TaSn2S6 (space group C2/m)
functional: HSE06+D3(BJ)
D(E) averaged from about 0.2 eV below to about 0.2 eV above EF: 0.145 states/eV per atom

Al₄GaY₅ (space group P4/mmm, No. 123), (110)-oriented surface, 10.1 Å slab
functional: hybrid DFT (HSE06)
D(E) averaged from about 0.2 eV below to about 0.2 eV above EF: 0.430 states/eV per atom

SrFeCoSi2 (space group I-4m2)
functional: BLYP
D(E) averaged from about 0.2 eV below to about 0.2 eV above EF: 0.601 states/eV per atom

Ge₂Hf₂Pd (space group P4/mbm, No. 127), (100)-oriented surface, 13.1 Å slab
functional: DFT (LDA)
D(E) averaged from about 0.2 eV below to about 0.2 eV above EF: 0.572 states/eV per atom

Ge₂Nb₂Ta (space group P4/mbm, No. 127), (100)-oriented surface, 10.2 Å slab
functional: hybrid DFT (HSE06)
D(E) averaged from about 0.2 eV below to about 0.2 eV above EF: 0.394 states/eV per atom

Cu2GeS3 (space group Imm2), (010) surface, 22.1 Å film
functional: SG4
D(E) averaged from about 0.2 eV below to about 0.2 eV above EF: 0.079 states/eV per atom

Al₈Ir₂Rh (space group Immm, No. 71), (001)-oriented surface, 5.7 Å slab
functional: SOGGA
D(E) averaged from about 0.2 eV below to about 0.2 eV above EF: 0.359 states/eV per atom

Hf4ZnAlN2 (space group P-6m2)
functional: DFT-PBEsol
D(E) averaged from about 0.2 eV below to about 0.2 eV above EF: 0.301 states/eV per atom
GH: 106.0 GPa
Hill-averaged Young's modulus: 260.6 GPa
c11: 305.7 GPa
c12: 82.83 GPa
c13: 102.6 GPa

In₃PdSc₄ (space group P4/mmm, No. 123), (110)-oriented surface, 7.0 Å slab
functional: DFT-PBEsol
D(E) averaged from about 0.2 eV below to about 0.2 eV above EF: 0.984 states/eV per atom

As₂CrMo (space group Pmc2₁, No. 26), (010)-oriented surface, 6.2 Å slab
functional: DFT (r2SCAN)
D(E) averaged from about 0.2 eV below to about 0.2 eV above EF: 0.606 states/eV per atom

AuInZr, (10-10) surface slab, slab thickness of about 12 Å, surface indexed in the ordered cell
functional: rMS-RPBEl
D(E) averaged from about 0.2 eV below to about 0.2 eV above EF: 0.752 states/eV per atom

AgAlCu₂ (space group Pmmn, No. 59), (100)-oriented surface, 8.6 Å slab
functional: DFT-PBEsol
D(E) averaged from about 0.2 eV below to about 0.2 eV above EF: 0.376 states/eV per atom

CaIrGa3 (space group I4mm), (100) surface, 8.4 Å film
functional: DFT (LDA)
D(E) averaged from about 0.2 eV below to about 0.2 eV above EF: 0.557 states/eV per atom

CoHfSi₂ (space group Cmcm, No. 63), (100)-oriented surface, 9.3 Å slab
functional: r2SCAN+rVV10
D(E) averaged from about 0.2 eV below to about 0.2 eV above EF: 0.494 states/eV per atom

AlAu₅ (space group P-62m, No. 189)
functional: hybrid DFT (HSE06)
remark: doubtful: the k-mesh, or the interpolation on it, may be too coarse
D(E) averaged from about 0.2 eV below to about 0.2 eV above EF: 0.245 states/eV per atom

Au₂Cu₃Pt₂ (space group P-1, No. 2), (001)-oriented surface, 12.3 Å slab
functional: DFT (r2SCAN)
D(E) averaged from about 0.2 eV below to about 0.2 eV above EF: 0.414 states/eV per atom

CaCo₂NSi₂ (space group I4/mmm, No. 139), (100)-oriented surface, 7.4 Å slab
functional: DFT (LDA)
D(E) averaged from about 0.2 eV below to about 0.2 eV above EF: 0.733 states/eV per atom

AsCo₂LaN (space group Cmcm, No. 63), (100)-oriented surface, 5.6 Å slab
functional: DFT (r2SCAN)
D(E) averaged from about 0.2 eV below to about 0.2 eV above EF: 0.536 states/eV per atom
spin polarization near the Fermi level: -8.35 %
largest local spin magnetic moment μ_spin: 1.256 μB

Al₃PdRh₂Zr₃ (space group P-62m, No. 189), (10-10)-oriented surface, 12.3 Å slab
functional: hybrid DFT (HSE06)
D(E) averaged from about 0.2 eV below to about 0.2 eV above EF: 0.506 states/eV per atom

AgAl₄Cu (space group P3m1, No. 156), (11-20)-oriented surface, 4.2 Å slab
functional: DFT-PBEsol
remark: doubtful: the cells may differ in a second way, such as a distortion that only some of them made, so their differences needn't come from the stated change
D(E) averaged from about 0.2 eV below to about 0.2 eV above EF: 0.437 states/eV per atom

Al₂TiV (space group I4/mmm, No. 139), (100)-oriented surface, 7.7 Å slab
functional: DFT (r2SCAN)
D(E) averaged from about 0.2 eV below to about 0.2 eV above EF: 0.661 states/eV per atom

SrCa2Ga2 (space group I4/mmm)
functional: HSEsol
D(E) averaged from about 0.2 eV below to about 0.2 eV above EF: 0.626 states/eV per atom

MnPtRh₃ (space group P2₁/m, No. 11)
functional: BEEF-vdW
remark: not the ground state
D(E) averaged from about 0.2 eV below to about 0.2 eV above EF: 1.189 states/eV per atom
spin polarization near the Fermi level: 26.46 %
largest local spin magnetic moment μ_spin: 3.086 μB

ScTi₃ (space group Pmmn, No. 59), (001)-oriented surface, 5.2 Å slab
functional: DFT (LDA)
D(E) averaged from about 0.2 eV below to about 0.2 eV above EF: 2.217 states/eV per atom